First-principles data

| formula | space group | system | theory | remark | result | observed |
|---|---|---|---|---|---|---|
| CaHgCl4 | P21/c | - | G0W0 with spin-orbit coupling | - | calculated band gap 4.16 eV | - |
| AcThP₂ | R3̄m | - | DFT-r2SCAN | - | resistivity at 300 K 17.4 μΩ cm | - |
| HfTiV₂Ga₂ | Amm2 | - | DFT-r2SCAN | - | lowest plasma frequency of any direction 2.28 eV; highest plasma frequency of any direction 2.48 eV; Fermi velocity 2.07 10⁵ m/s; resistivity times mean free path 19.9 10⁻¹⁶ Ω m²; resistivity times mean free path, along the best axis 17.7 10⁻¹⁶ Ω m²; resistivity times mean free path, along the worst axis 21.2 10⁻¹⁶ Ω m² | - |
| Ag₂GeS₃ | Cmc2₁ | - | DFT-r2SCAN | - | static dielectric constant 10.3 | - |
| Ca2H2Te | P-3m1 | - | DFT-r2SCAN | - | density 3.27 g/cm³; energy above competing phases 101 meV/atom; cohesive energy 3.29 eV/atom | - |
| Bi₂Te₃ | C2/m | temperature: 300 | Boltzmann equation in PET-OMAD (on a structure that the potential relaxed and DFT didn't) | - | mean lattice thermal conductivity at 300 K by the Boltzmann equation in a learned potential 1.10 W/(m K); lattice thermal conductivity in its best direction at 300 K by the Boltzmann equation in a learned potential 1.60 W/(m K); lattice thermal conductivity in its worst direction at 300 K by the Boltzmann equation in a learned potential 0.80 W/(m K); ratio of the best direction's lattice thermal conductivity to the worst's at 300 K by the Boltzmann equation in a learned potential 1.98; mean lattice thermal conductivity with one isotope of each element at 300 K by the Boltzmann equation in a learned potential 1.10 W/(m K); mean width of the phonons, as a share of their frequency, at 300 K by the Boltzmann equation in a learned potential 2.3 % | Bi2Te3 (R-3m): thermal conductivity 1.6 W/(m K) (lattice part, approximate) |
| carrollite (CuCo₂S₄) | - | - | r²SCAN, for the best-conducting or the mean polarisation | above a zero of ε1 at 0.93 eV that is too damped to count | energy of the lowest plasmon for the best-conducting or the mean polarisation 4.94 eV | - |
| Pt3TlB2 | P6/mmm | - | DFT-PBEsol | - | formation energy -0.05 eV/atom | - |
| Zr₂NbAu | P4₂/mmc | - | DFT-r2SCAN | - | volume 19.7 Å³/atom | - |
| delafossite CuScO2 | R-3m | - | DFT-r2SCAN | - | density 4.59 g/cm³; energy above competing phases 12 meV/atom; cohesive energy 5.99 eV/atom | - |
| Ba₃CaMoO₇ | P2₁ | - | DFT-r2SCAN | - | calculated Kane energy of the transition across the least direct gap 0.00 eV | - |
| SrAg₂Sn₂ | I4/mmm | - | r²SCAN+rVV10 | - | magnetic moment 0.00 μB/atom | - |
| RaAc₂Sn₃O₁₀ | P4/mmm | - | a calculation of effective masses (r²SCAN on HSE06's structure, without spin-orbit coupling) | - | hole mass in the lightest direction 3.65 mₑ; hole mass in the heaviest direction 13.66 mₑ; holes' distance to the next band at their edge 0.23 eV; electrons' least distance to the next band, among the states near their edge 1.02 eV; holes' least distance to the next band, among the states near their edge 0.00 eV | - |
| Ti₂TaB₄ | Imm2 | - | DFT-r2SCAN | - | phonon-limited resistivity at 300 K along the best direction in r2SCAN 6.75 μΩ cm; ratio of the highest to the lowest resistivity by direction in r2SCAN 2.42; phonon-limited resistivity at 77 K by Ziman's formula in r2SCAN 0.57 μΩ cm; rise of the phonon-limited resistivity with temperature at 300 K in r2SCAN 0.501 % per K; Drude lifetime of the electrons at 300 K 23.4 fs; plasma energy in r2SCAN 4.46 eV | - |
| LaSnSbO₆ | P312 | - | DFT-r2SCAN | - | electron effective mass 0.48 m_e | - |
| YP₁₂I₃ | P1̄ | - | r²SCAN+rVV10 | or more | hole mass in the heaviest direction 50 mₑ | - |